| Crystal | Symmetry | System | Functional | Remark | Result |
|---|---|---|---|---|---|
| Cs2NiTeO6 | P-3m1, trigonal | at a pressure of 16 GPa | DFT (PBEsol) | - | volume 13.9 Å³ per atom |
| YFeIn5 | P4/mmm, tetragonal | - | r2SCAN meta-GGA | not the ground state | magnetic moment 0.29 μB per atom |
| Al2Te2ClBr | Cm, monoclinic | - | r²SCAN+rVV10+SOC | - | volume 31.9 Å³ per atom |
| HfMnRhGe | F-43m, cubic | - | DFT (PBEsol) | - | lowest optical phonon at the zone centre (negative if imaginary) 174.1 cm⁻¹ |